Calculated properties

* ZrHfO4 [Pc, monoclinic], v_{O}-Y_{Zr} complex, polar orthorhombic phase, Hf and Zr in alternate (001) planes, charge 0, spin 1/2, on the O site with 1 Hf and 2 Zr at a mean 2.11 Å, about C1 symmetry, nucleus: O with 2 Hf at 2.08 to 2.16 Å, 1 Zr at 2.13 Å and 1 Y at 3.00 Å, 4.78 Å from the atom with the most spin: r2SCAN on HSE06 geometries CQ(¹⁷O) 1.19 MHz, integrated spin magnetization in the atom's Voronoi volume 0.041 electrons
* wurtzite GaN [P63mc, hexagonal], P_{N}-Fe_{Ga} complex, charge -1, spin 2, about Cs symmetry, nucleus: N with 4 Ga at 1.95 to 1.98 Å, 2.79 Å from the atom with the most spin: DFT-HSE06 a_iso(¹⁴N) 3.56 MHz, ¹⁴N anisotropic hyperfine constant b (A∥ = a + 2b) 0.41 MHz, ¹⁴N nuclear quadrupole coupling constant 0.12 MHz, ηQ 0.85, integrated spin magnetization in the atom's Voronoi volume 0.026 electrons, s-orbital spin population in the atom's PAW sphere 0.005 electrons
* Ta4N5 [I4/m, tetragonal], Ir_{N} center, most stable of the symmetry-inequivalent sites, chemical-potential limits from the pure elements or the onset of spontaneous vacancies, other compounds neglected: PBEsol on r2SCAN geometries (remark: not checked against measurements) dissolution energy of Ir from bulk Ir (Ta-rich) 2.03 eV, dissolution energy of Ir from bulk Ir (N-rich) 4.29 eV
* Cu2O [Pn-3m], Mg on Cu's site, net spin 0 μB at charge +1 and 1 μB at charge 0: HISS (remark: it has rearranged away from the named sites; such values missed their lab check) vertical PL energy, conduction band electron captured by the defect at q = +1 0.49 eV, vertical optical transition energy for electron ionization at q = 0 1.00 eV, photon energy of vertical emission on hole capture at charge 0, if radiative 1.85 eV, Franck-Condon photoionization energy for hole release from charge +1 2.37 eV